Computed values

crystal & symmetry & method & computed onset–gap separation (E_onset − E_gap) [eV] & direct-transition absorption onset at α = 10 × 10⁴ cm⁻¹ [eV] & α at 589 nm (direct transitions only) [per μm] & maximum theoretical PV efficiency for a 0.5-micrometer-thick absorber (direct absorption only) [%] \\
\hline
MnCrTeO6 & C2/c, No. 15 & r2SCAN+U shifted to the HSE06 gap & 0.09 & 1.59 & 34 & 29.4 \\